crystal, space group, functional, result
Y₄NBr₃Cl₂, C2/m, r2SCAN+rVV10, first-neighbor distance r(Y–N) 2.33 Å; first-neighbor distance r(Y–Cl) 2.72 Å; first-neighbor distance r(Y–Br) 2.90 Å
Sr2Zn15In2, R-3m, r²SCAN, minimum Zn–Zn interatomic distance 2.60 Å; minimum In–In interatomic distance 2.80 Å; first-neighbor distance r(Sr–In) 3.18 Å